Simulation summary

transition-state theory on RPBE//r2SCAN+rVV10 predicts that the reaction O-InMe2* + H2O → O-InMe(OH)* + CH4 (co-reactant's ligand exchange; following O-H* + InMe3 → O-InMe2* + CH4; the grafted In is bonded to one O and one OH of the surface) on SiO$_2$(101) surface (α-cristobalite) bearing 4.9 OH/nm² as single silanols (1.63 nm² slab cell) (remark: r2SCAN+rVV10 missed its lab check on barriers) has a log rate (base 10, s⁻¹ per free site) with the gas at 1 Torr as the initial state, at 100 °C of -8.5, a log rate (base 10, s⁻¹ per free site) with the gas at 1 Torr as the initial state, at 200 °C of -6.2, a log rate (base 10, s⁻¹ per free site) with the gas at 1 Torr as the initial state, at 300 °C of -4.8, a log rate (base 10, s⁻¹ per free site) with the gas at 1 Torr as the initial state, at 400 °C of -3.7, a lg(k/s⁻¹), adsorbed state → TS, at 100 °C of -1.4 and a lg(k/s⁻¹), adsorbed state → TS, at 200 °C of 1.8.